PET-MAD-S 1.6 (machine-learned potential) run on Pt5Al (C2/m), Cu substituting for Pt (site 2 of 3), 1 in 30 finished: substitution energy = -0.01 eV
DFT (r2SCAN) run on tetragonal TaCo2Ni (I-4m2) finished: electronic density of states near the Fermi level (within about 0.2 eV) = 0.508 states/eV per atom, Fermi velocity averaged over the Fermi surface = 3.731 10⁵ m/s, spin polarization near the Fermi level = -34.58 %, highest spin moment of any atom = 1.398 μ_B
r2SCAN+SOC run on Ba2Pd6SiP (R-3m), neutral P interstitial, 30-atom cell finished: electronic density of states near the Fermi level (within about 0.4 eV) = 0.331 states/eV per atom
DFT-PBEsol run on monoclinic Sc6P2As3Sb (C2/m) (remark: doubtful: it relaxed to a cell whose proportions differ from the given one's by over 8%) finished: electronic density of states near the Fermi level (within about 0.4 eV) = 0.180 states/eV per atom
TPSS run on trigonal GeBi2Sb2Te7 (P-3m1), bromine replacing tellurium (Br_{Te}) (next to 3 Sb), sublattice concentration 1/21 (remark: doubtful: it includes the strain energy of another functional's geometry) finished: substitution energy = 0.00 eV
SCAN+rVV10 run on Hf3Si (I4/mmm), (100) surface, 8.2 Å film finished: electronic density of states near the Fermi level (within about 0.2 eV) = 1.079 states/eV per atom
hybrid DFT (HSE06) run on Cs2ZrO3 (Cmcm), neutral O interstitial, 36-atom cell finished: calculated largest gap near E_F = 5.478 eV, calculated occupied-unoccupied gap = 5.478 eV
MACE-MPA-0 (machine-learned potential) run on CuAu-ordered CuInS2, tantalum replacing indium (Ta_{In}), sublattice concentration 1/8 finished: substitution energy = 0.32 eV
DFT (r2SCAN) run on CrIrCo2 (Cmcm), (001) surface, 4.0 Å film (remark: doubtful) finished: magnetization M = 0.28 μ_B/atom
SCAN+rVV10 run on (001) triclinic SrCa3Rh surface (P-1), 21.1 Å thick finished: electronic density of states near the Fermi level (within about 0.2 eV) = 0.640 states/eV per atom
DFT (r2SCAN) run on trigonal CaInVF6 (P312) (remark: doubtful) finished: calculated largest gap near E_F = 1.178 eV
PET-OMAD-S (machine-learned potential) run on tetragonal Sc5SnBi4 (I4/m), silver replacing bismuth (Ag_{Bi}), sublattice concentration 1/12 finished: substitution energy = 1.90 eV